First-principles data

When a Zn atom (bonded to 5 O; to 4 O without the defect; 3.95 Å from the defect) at an O vacancy holding one H (charge -1; as H on metal; the missing O was bonded to 3 In and 1 Ga; nearest metals Ga at 2.0 Å, In at 2.2 Å, In at 2.3 Å, In at 2.7 Å and In at 3.0 Å) in low-density amorphous InGaZnO$_{4}$ (5.53 g/cm³) is calculated with r2SCAN (remark: not checked against measurements; a learned potential made the glass; metals trap two of the electrons, and in HSE06 such forms are almost never as stable as charge +1; without the cell's charged background, about 0.2 eV higher per unit of positive charge; with the core hole its sign may differ), the initial-state Zn 1s binding-energy shift (relative to its element's mean in the defect-free film) is -0.35 eV and the initial-state Zn 1s binding-energy shift (relative to the same atom without the defect) is -0.19 eV. When the reaction O-WF5* + ZnEt2 → O-WEtF4* + ZnEtF (ligand swap with a co-reactant; following O-H* + WF6 → O-WF5* + HF; the grafted W is bonded to one O of the surface) on α-cristobalite SiO2(101) with 4.9 single silanols per nm² (1.63 nm² cell) is calculated with HSE06-D3(BJ)//r2SCAN+rVV10 with a ωB97M-V cluster correction (remark: not checked against measurements), the adsorption energy before reaction (negative if bound) is -0.74 eV, the reaction energy (from the separated reactants to the separated products) is 0.35 eV, the reaction energy (from the separated reactants to the adsorbed products, before desorption) is -1.35 eV and the desorption energy of the gaseous product is 1.70 eV. We ran r2SCAN on an O atom (bonded to 1 In and 3 Zn; 3.94 Å from the defect) at interstitial H (charge +1; as a hydroxyl; nearest metals Zn at 2.3 Å, Zn at 2.4 Å, Zn at 2.4 Å, Zn at 2.6 Å and Zn at 2.6 Å) in amorphous InZnO_x (In/Zn = 1/3) (remark: such values missed their lab check; a learned potential made the glass) and found that its quadrupole coupling C_Q of ¹⁷O is -2.86 MHz and its field-gradient asymmetry η is 0.89. When the reaction O-H* + MoOCl4 → O-MoOCl3* + HCl at a full inhibitor layer of ethanol (bound by EtOH + OH* → C2H5O* + H2O; 5.4 per nm²), less one molecule per cell, on amorphous Al$_{2}$O$_{3}$ film surface with an areal OH density of 7.2/nm² (supercell area of 1.11 nm²) is calculated with optB88-vdW//r2SCAN+rVV10 (remark: not checked against measurements; from a constrained structure, not a true saddle; one patch of a glass that a learned potential made; the slab has a lower form), the transition-state energy (relative to the separated reactants) is 0.97 eV, the activation barrier (from the adsorbed state) is 2.04 eV and the shift of the transition-state energy by the inhibitor (inhibited less uninhibited surface, each at its best site) is 2.17 eV. We ran HSE06-D3(BJ)//r2SCAN+rVV10 on the ligand transfer Cl* + Zn(C2H5)2 → C2H5* + ZnCl(C2H5), which hands C2H5 to a top Hf atom (originally bonded to 4 O and 3 Cl) on chlorinated monoclinic HfO$_{2}$($\bar{1}$11) surface at a Cl coverage of 9.2 nm⁻² (cell area 1.31 nm²) (remark: r2SCAN+rVV10 missed its lab check on barriers; a lower path may exist; includes the strain of a crowded layer; the products lie above the transition state; the saddle covers only part of the step) and found that its activation barrier (from the adsorbed state) is 1.07 eV and its transition-state energy (relative to the separated reactants) is 0.40 eV. We ran RPBE//r2SCAN+rVV10 on H2O adsorbed on a full inhibitor layer of acetylacetone (enol) (bound by Hacac → C5H7O2* + ½ H2; 2.5 per nm²) on clean Ru(0001) (supercell area of 1.57 nm²) (remark: r2SCAN+rVV10 missed its lab check on layers' densities and losses) and found that its molecular adsorption energy (negative if bound) is 0.33 eV. When the reaction GeH3* + H* → GeH2* + H2(g) (elimination from an adsorbed fragment; the group's H leaves with the other site's H) at neighbouring atoms of two dimers in one row (Si-GeH3 and Si-H) on otherwise hydrogen-covered silicon (001)-(2×1) surface (surface supercell of 2.36 nm²) is calculated with HSE06-D3(BJ)//r2SCAN+rVV10 (remark: not checked against measurements), the activation barrier is 2.84 eV and the reverse barrier (from the adsorbed products) is 1.76 eV. When an O atom (bonded to 1 In and 2 Ga; to 2 In and 2 Ga without the defect; 2.80 Å from the defect) at interstitial H (charge -1; as H on metal; nearest metals In at 1.7 Å, Zn at 1.9 Å, Ga at 2.3 Å, Ga at 2.9 Å and In at 3.3 Å) in amorphous In-Ga-Zn oxide (In:Ga:Zn = 1:3:2) is calculated with r2SCAN (remark: such values missed their lab check; a learned potential made the glass; usually not the lowest form at this charge), the quadrupole coupling C_Q of ¹⁷O is 5.52 MHz and the field-gradient asymmetry η is 0.39. We ran RPBE//rev-vdW-DF2 on the decomposition of surface-bound NH$_{3}$ to surface-bound NH$_{2}$ and H on Mo(110) with 1.1 coadsorbed C$_{6}$H$_{6}$ per nm² (A = 1.75 nm²) (remark: not checked against measurements) and found that its reaction energy (each species adsorbed separately) is -0.69 eV. When the gas-phase dissociation ZrEt4⁻ → ZrEt3⁻ + C2H5 is calculated with ωB97M-V//ωB97X-D3(BJ) (remark: not checked against measurements), the dissociation energy at 0 K is 2.63 eV. We ran PBEsol on wurtzite GaN alloyed with Zn and Nb at 25% and 12.5% of the cation sites, respectively (zero pressure, one Ga$_{30}$Zn$_{12}$Nb$_{6}$N$_{48}$ SQS) (remark: not checked against measurements) and found that its electromechanical coupling kt² is 3.0 %. When scission of CH$_{3}$CCHCH* into CH$_{2}$CCHCH* and H* on the (011) face of PtSi terminated by Si (axes b < a < c) is calculated with harmonic transition-state theory on r2SCAN+rVV10//rev-vdW-DF2 (remark: the same calculation in rev-vdW-DF2 missed its lab check on barriers), the log10 of the forward rate constant in s⁻¹ (200 °C) is 1.0, the log10 of the forward rate constant in s⁻¹ (300 °C) is 3.1, the log10 of the forward rate constant in s⁻¹ (400 °C) is 4.5 and the log10 of the backward rate constant in s⁻¹ (300 °C, per site at unit coverages) is 0.0. We ran rev-vdW-DF2 on the reaction Mo((CH3)3CNH)(NH)* → Mo((CH3)3CNH2)N* on Mo/N-terminated β-Mo2N(001) and found that its N-H distance in the transition state (breaking bond) is 1.25 Å, its N-H distance in the transition state (forming bond) is 1.43 Å, its magnitude of the transition state's imaginary frequency (rigid slab) is 1463 cm-1, its net Bader charge on the adsorbate in the transition state is -0.39 e and its zero-point correction to the forward barrier is -0.11 eV. We ran r2SCAN+rVV10//rev-vdW-DF2 on Cr(C$_{6}$H$_{6}$)$_{2}$ in the solid state (molecular crystal, space group Pa-3, 4 formula units per primitive cell) (remark: the same calculation in rev-vdW-DF2 missed its lab check on differences between like compounds) and found that its static sublimation energy (no vibrations) is 101.0 kJ/mol and its sublimation enthalpy at 298 K is 96.1 kJ/mol. When Mo$_{5}$Si$_{3}$(101) surface in I4/mcm (outer planes as cut: Mo/Mo/Si/Mo at depths of 0.0/0.7/1.1/1.3 Å, axes: 9.7 × 9.7 × 4.9 Å) is calculated with r2SCAN+rVV10//rev-vdW-DF2 (remark: not checked against measurements), the work function is 4.3 eV. We ran r2SCAN+rVV10 on initially bare β-Si3N4(10-10), after adsorbing 6.8 HF per nm² (1.32 nm² cell) (remark: a rebuilt layer, which a real surface needn't reach; from a provisional projection) and found that its mean ICOHP of the intact back bonds to N before the modification (lifted surface Si bonded to 2 F of the added atoms) is -8.42 eV and its mean ICOHP of the intact back bonds to N after the modification (lifted surface Si bonded to 2 F of the added atoms) is -8.32 eV. We ran r2SCAN+rVV10 on the reaction O-H* + AlMe3 → O-AlMe2* + CH4 (AlMe3 = trimethylaluminium) on H/O/TiN(111) with a full O layer on the next-layer N sites and an H:O ratio of 1:3, H sitting on O (supercell area of 0.93 nm²) (remark: not checked against measurements) and found that its reaction energy (from the separated reactants to the adsorbed products) is -2.31 eV, its reaction energy (from the separated reactants to the separated products) is -2.04 eV, its reaction energy (from the separated reactants to the separated products, with the surface annealed) is -2.47 eV and its desorption energy of the gaseous product is 0.27 eV. We ran CCSD(T)//ωB97X-D3(BJ) on the reaction MoH$_{2}$F$_{4}$(g) + e⁻ → MoH$_{2}$F$_{3}$⁺(g, rearranged) + F⁻(g) + e⁻ (remark: not checked against measurements) and found that its thermochemical threshold energy at 0 K is 9.18 eV. We ran r2SCAN+rVV10 on wz-AlN with a cation-site Sc concentration of 20.8% (cell relaxed to zero stress, single Al$_{38}$Sc$_{10}$N$_{48}$ SQS, lowest-energy polarization inversion path found with no imposed uniformity, 48 f.u.) and found that its volume per cation site (at the transition state) is 22.55 Å³, its c/a ratio (at the transition state) is 1.576 and its calculated band gap (at the transition state) is 3.6 eV.